| Formula | Symmetry | Functional | Remark | Result |
|---|---|---|---|---|
| C30H32N4O2S2 | No. 2 | r2SCAN+rVV10 | - | number of 2p electrons per nitrogen atom in filled states 3.6; occupied N 2p band center relative to the valence band maximum -5.05 eV; number of 3p electrons per sulfur atom in filled states 4.4; occupied S 3p band center relative to the valence band maximum -1.24 eV |
| Ta2Co | No. 140 | DFT-r2SCAN | metallic, and in good metals electrons carry most of the heat | electronic thermal conductivity κe at 300 K estimated using the Wiedemann-Franz law 15 W m⁻¹ K⁻¹; bulk-to-shear modulus ratio 2.88; vl 4.77 km/s; transverse elastic wave velocity vt 2.33 km/s; Debye-averaged speed of sound 2.61 km/s; Debye temperature 313 K; κ_min 0.85 W m⁻¹ K⁻¹ |
| Ti6VNi5 | No. 10 | DFT-r2SCAN | - | average volume per atom 13.7 A^3/atom |
| La4O4Se3 | No. 38 | r2SCAN shifted to the HSE06 gap | - | static refractive index n(0) 2.62; ion-clamped dielectric constant 6.87; refractive index at 589 nm 3.27; static electronic birefringence 0.973; Δn at 589 nm 2.250; direct absorption onset at α = 1 μm⁻¹ 2.28 eV |
| Cd2Ru(CN)6 | No. 162 | DFT-r2SCAN | - | energy above the convex hull 133 meV/atom; cohesive energy (E_coh) 5.40 eV per atom; density 3.46 g/cm^3 |
| La2Cu3Si3 | No. 38 | DFT-r2SCAN | - | reflectivity at 450 nm 45 %; reflectivity at 550 nm 46 %; reflectivity at 633 nm 46 %; reflectivity at 650 nm 46 % |
| Ca2LaFe3O8 | Pmc21 | r2SCAN+U | - | E_form -2.60 eV per atom |
| K5OBrCl2 | Immm | r2SCAN+rVV10 | - | computed smallest valence-to-conduction band separation at the same k-point 1.47 eV |
| C10H10CoN12O2 | No. 14 | DFT-HSE06 | - | computed smallest valence-to-conduction band separation at the same k-point 3.61 eV |
| CaRuBO5 | C2/c | DFT-r2SCAN | - | Vzz(Ca) 6.24 ×10²¹ V/m²; asymmetry parameter of the electric field gradient at Ca 0.49; Ca NQCC (absolute value) 6.16 MHz; highest ν_NQR(Ca) 1.29 MHz; Vzz(Ru) -9.31 ×10²¹ V/m²; asymmetry parameter of the electric field gradient at Ru 0.29 |
| Cu2NiF6 | C2/m | r2SCAN+U | - | bulk-to-shear modulus ratio 2.69; vl 5.36 km/s; transverse elastic wave velocity vt 2.67 km/s; Debye-averaged speed of sound 3.00 km/s; Debye temperature 399 K; κ_min 1.2 W m⁻¹ K⁻¹ |
| Au2InSn2 | P21/m | DFT-r2SCAN | - | Re(ε) at 633 nm -25; Im(ε) at 633 nm 26 |